DFT results

Compound, Symmetry, Method, ΔHf [eV per atom], experiment
CaTiO3, P63/mmc, DFT (r2SCAN), -3.24, CaTiO3 (α): formation enthalpy = -1658.5 kJ/mol (298 K)